DFT results

Crystal, Space group, Theory, Result
ScMoSbO₆, Cmmm, r2SCAN+rVV10, energy of formation -2.39 eV/atom
Na₄Li₂Co₂O₅, P4₂/mnm, HSE06 hybrid DFT, calculated band gap 3.25 eV